Calculated properties

Formula, Theory, Electrical breakdown voltage [V], E(αn = 10⁴ cm⁻¹) [MV/cm], Impact ionization (II) threshold for holes [eV]
20-micron layer of the 4H polytype of carbon with 4 × 10¹⁵ dopant atoms per cm³, Quantum ESPRESSO (PBE), 4210, 6.39, 6.50